CuAgZn2 (001) (P4/mmm) by r2SCAN meta-GGA -> specific surface energy 1.15 J/m²
MgCr2V2S8 (Imm2), (110) surface by r2SCAN meta-GGA -> specific surface energy 0.31 J/m²
chalcopyrite silver indium sulfide (102) by r2SCAN meta-GGA -> specific surface energy 0.49 J/m²
holmium hexaboride (110) (Pm-3m) by r2SCAN meta-GGA -> specific surface energy 1.62 J/m²
SnTe (Pnma), (100) surface by r2SCAN+rVV10 -> specific surface energy 0.25 J/m²
CaZn5 (P6/mmm), (21-30) surface by r2SCAN meta-GGA -> specific surface energy 1.10 J/m²
hexagonal zinc telluride (11-20) (P6_3mc) by r2SCAN meta-GGA -> specific surface energy 0.27 J/m² [expt.: ZnTe (F-43m): surface energy = 0.56 J/m² ((110) face, fracture energy, fracture experiments)]
CaY2Se2S2 (10-1) (P2/m) by r2SCAN+rVV10 -> specific surface energy 0.65 J/m²
Ba6BiP3 (20-1) (P2_1/m) by r2SCAN+rVV10 (remark: perhaps lowered by a distortion) -> specific surface energy 0.57 J/m²
LaGa2Al2 (112) (I4/mmm) by r2SCAN meta-GGA -> specific surface energy 0.80 J/m²
V3Mn4Al (Im-3m), (211) surface by r2SCAN+rVV10 -> specific surface energy 2.63 J/m²
Sr2CuZn2P3 (0001) (P6_3/mmc) by r2SCAN meta-GGA -> specific surface energy 0.59 J/m²